With DFT (r2SCAN), we obtain for NiCuZn2 [Pmmn, orthorhombic] a 450 nm reflectance of 53 %, a 550 nm reflectance of 51 %, a 633 nm reflectance of 60 % and a 650 nm reflectance of 62 %.

Calculations on Ba2NiRuO6 [R-3m] with r2SCAN+U yield a product of resistivity and electron mean free path along the least favourable axis of 73.4 ×10⁻¹⁶ Ω m² and a spin polarization P of the electric current of 100 %.

With r2SCAN+rVV10, we obtain for BaSrMg2Bi4 [I4mm, tetragonal] a volume of 32.7 A^3/atom.

Calculations on Pt6CuSn [Fm-3m] with DFT (r2SCAN) yield an imaginary part of the interband dielectric function at 0.5 eV of 49, an imaginary part of the interband dielectric function at 0.75 eV of 77, an imaginary part of the interband dielectric function at 1 eV of 64, an imaginary part of the interband dielectric function at 1.25 eV of 40, an imaginary part of the interband dielectric function at 1.5 eV of 32 and an imaginary part of the interband dielectric function at 2 eV of 33.

Calculations on Ni2PdSb [Pmmn, orthorhombic] with DFT (r2SCAN) yield a zz component of the Ni electric-field-gradient tensor in its principal axis system of -0.68 ×10²¹ V/m², an EFG asymmetry parameter η at the Ni site of 0.17, a Ni quadrupolar coupling constant CQ (absolute value) of 2.66 MHz, a frequency of the uppermost Ni NQR line of 1.34 MHz, a zz component of the Pd electric-field-gradient tensor in its principal axis system of -1.51 ×10²¹ V/m² and an EFG asymmetry parameter η at the Pd site of 0.38.

Calculations on ScCuP2 [P4/nmm, tetragonal] with DFT (r2SCAN) yield a Cu quadrupolar coupling constant CQ (absolute value) of 7.11 MHz and a frequency of the uppermost Cu NQR line of 3.55 MHz.

Calculations on Sr6SbAs2P [P21/c, monoclinic] with r2SCAN+rVV10 yield a heat of formation of -1.22 eV atom⁻¹.

With DFT (r2SCAN), we obtain for FePd5Pt2 [Pbam, orthorhombic] a zz component of the Fe electric-field-gradient tensor in its principal axis system of 1.79 ×10²¹ V/m² and an EFG asymmetry parameter η at the Fe site of 0.68.

Calculations on FeNi5 [Cmmm] with DFT (r2SCAN) yield a mean atoms-in-molecules (AIM) charge on Fe of 0.52 e and a mean atoms-in-molecules (AIM) charge on Ni of -0.10 e.

Calculations on CaRuGe2 [P21/m, monoclinic] with DFT (r2SCAN) yield a 450 nm reflectance of 47 %, a 550 nm reflectance of 45 %, a 633 nm reflectance of 45 % and a 650 nm reflectance of 46 %.

With DFT (r2SCAN), we obtain for AgNb(AsO4)2 [P-3m1, trigonal] a calculated derivative of the smallest direct gap with respect to ln V of 2.05 eV and an inverse volume compressibility of 61.3 GPa.

Calculations on La2RuIrIn4 [Amm2, orthorhombic] with DFT (r2SCAN) yield a number of 5d electrons per iridium atom in filled states of 8.1, an occupied Ir 5d band centre relative to EF of -2.55 eV, a number of 5s electrons per indium atom in filled states of 1.0, an occupied In 5s band centre relative to EF of -6.14 eV, a number of 5p electrons per indium atom in filled states of 2.0 and an occupied In 5p band centre relative to EF of -2.87 eV.

Calculations on La2PdGa2 [C2/m, monoclinic] with DFT (r2SCAN) yield a real dielectric function ε1(633 nm) of -2.6 and an imaginary dielectric function ε2(633 nm) of 13.

With r2SCAN+U, we obtain for alpha-Li3V2(PO4)3 an effective electron mass at 20° to the a direction of 29 m0.

Calculations on Cs2KTl3F6 [C2/m, monoclinic] with r2SCAN shifted to the HSE06 gap yield a long-wavelength index of refraction of 1.74, an electronic contribution to the dielectric constant of 3.02, an index of refraction n for 589 nm light of 1.78, a long-wavelength birefringence of 0.018, a double refraction for 589 nm light of 0.024 and an Abbe value of 28.

With DFT (r2SCAN), we obtain for VRh2Pt8 [C2/m, monoclinic] a volume of 14.8 A^3/atom.

Calculations on Sr3Cu9Ga2 [Immm, orthorhombic] with DFT (r2SCAN) yield a C_abs/V of a small sphere in water (400–700 nm) of 29 μm²/μm³ and a C_abs/V of a small sphere in water (700–1350 nm) of 4.9 μm²/μm³.

With hybrid DFT (HSE06), we obtain for ZrSnTe4 [Cmc21, orthorhombic] a calculated E_gap of 0.62 eV.

Calculations on Tl2YNpO8 [Cmmm] with DFT (r2SCAN) yield an electron DOS mass mde of 33 m0, a 300 K effective density of conduction-band states NC of 4.7e+21 cm⁻³, an energy separation between the two lowest conduction bands of 0.32 eV, a mh* of 1.0 m0, a DOS effective mass m*_DOS (holes) of 4.1 m0 and an effective valence band density of states (300 K) of 2.1e+20 cm⁻³.

With hybrid DFT (HSE06), we obtain for Li(NH3)I [Cmc21] a calculated direct band gap of 5.25 eV, a calculated fundamental gap including spin–orbit effects of 4.95 eV and a calculated minimum vertical band gap in the presence of SOC of 4.95 eV.

Calculations on Rb3Hg2F9 [P-3m1, trigonal] with DFT (r2SCAN) yield a magnetization M of 0.00 μB per atom.

Calculations on Mg2Ir2P [P4/mbm, tetragonal] with DFT (r2SCAN) yield an unscreened Drude ħω_p of 4.41 eV, a smallest eigenvalue of the unscreened plasma frequency tensor of 3.83 eV, a lowest plasmon excitation energy of 12.99 eV, a solar absorptance of an opaque sample of 46 %, a visible transmittance T_vis at a film thickness of 10 nm of 33 % and a width of the hyperbolic region of 0.19 eV.

Calculations on MgPdAu4 [C2/m, monoclinic] with DFT (r2SCAN) yield an avg. Im ε_inter for λ from 800 to 2500 nm of 25.

Calculations on C3H14N2O11S2U [P2/c, monoclinic] with r2SCAN+rVV10 shifted to the HSE06 gap yield an energy at which direct absorption first reaches 1 per micrometre of 4.45 eV, a calculated absorption onset relative to the band gap of 0.05 eV, an energy at which direct absorption first reaches 10 per micrometre of 4.63 eV, a direct contribution to the absorption coefficient at 589 nm of 0.00 per μm and a maximum theoretical PV efficiency for a 0.5-micrometer-thick absorber (direct absorption only) of 0.0 %.

With DFT (r2SCAN), we obtain for Sc2Ti2CSb2 [I4/mmm, tetragonal] an average volume of scandium atoms by Bader partitioning of 12.0 Å^3, an average volume of titanium atoms by Bader partitioning of 10.8 Å^3, an average volume of carbon atoms by Bader partitioning of 14.2 Å^3 and an average volume of antimony atoms by Bader partitioning of 35.7 Å^3.

With DFT (r2SCAN), we obtain for CaPtAs2 [P2/m, monoclinic] an avg. Im ε_inter for λ from 800 to 2500 nm of 7.7.

With hybrid DFT (HSE06), we obtain for C14H12CuN8S2 [C2/c, monoclinic] a largest unsigned sphere-projected magnetic moment among copper sites of 0.76 μB.

With DFT (r2SCAN), we obtain for LaSc2Ru [P4/mmm, tetragonal] a calculated E_gap of 0.00 eV.

Calculations on CePd2Al3 [P6/mmm] with DFT (r2SCAN) yield an imaginary part of the interband dielectric function at 3 eV of 13 and an imaginary part of the interband dielectric function at 5 eV of 7.5.

Calculations on TbMnSi [Pnma] with DFT (r2SCAN) yield a mean atoms-in-molecules (AIM) charge on Tb of 1.42 e, a mean atoms-in-molecules (AIM) charge on Mn of 0.18 e and a mean atoms-in-molecules (AIM) charge on Si of -1.60 e.

Calculations on BaCuSi2P3 [P21/m, monoclinic] with r2SCAN + spin-orbit coupling yield a hole-band spin splitting of 0.00 meV, a spin-splitting coefficient αVB of 0.00 eV Å, a conduction-band spin splitting Δc of 0.00 meV and a spin-splitting coefficient α for conduction electrons of 0.00 eV Å.

With DFT (r2SCAN), we obtain for HfZrRh [P4/nmm, tetragonal] a mean atoms-in-molecules (AIM) charge on Rh of -1.64 e.